Q: What does SevenNet-0 (machine-learned potential) give for the sodium copper zirconium selenide Na2Cu2ZrSe4 (C2/m, No. 12) (using the Na2Cu2ZrS4 cell parameters)?
A: The lowest optical phonon at the zone centre (negative if imaginary) is 57.59 cm⁻¹.

Q: What does DFT (r2SCAN) give for ordered K0.25Rb0.75SrBi (I4mm, No. 107) ((001) in-plane biaxial strain of +2.4%)?
A: The lowest optical phonon at the zone centre (negative if imaginary) is 18.60 cm⁻¹.

Task: estimate the SevenNet-0 (machine-learned potential) result for Mg2HgSSe2 (P3m1, No. 156).
Answer: lowest optical phonon at the zone centre (negative if imaginary) 28.53 cm⁻¹

Q: What does Stillinger-Weber (force field) give for ordered Hg0.2Zn0.8S0.2Se0.8 (R3m, No. 160) ((10-10) in-plane biaxial strain of -1%)?
A: The lowest optical phonon at the zone centre (negative if imaginary) is 35.38 cm⁻¹.